Task: estimate the LAK ΔSCF on r2SCAN geometries result for an In atom (with a share of the trapped electrons; neighbours O at 2.31, 2.39, 2.41 and 2.45 Å; nearest metal Ga at 3.32 Å; 2.78 Å from the defect) at interstitial H (charge -1; as a hydroxyl; nearest metals Zn at 2.4 Å, Ga at 2.6 Å, In at 2.7 Å, In at 2.8 Å and Ga at 3.0 Å) in amorphous indium gallium zinc oxide with an atomic ratio of In:Ga:Zn = 2:3:1 (remark: not checked against measurements; a learned potential made the glass; it may ionize in a larger cell; metals trap two of the electrons, and in HSE06 such forms are almost never as stable as charge +1; without the cell's charged background, about 0.2 eV higher per unit of positive charge).
Answer: In 3d binding energy relative to the average for indium in the defect-free film -0.94 eV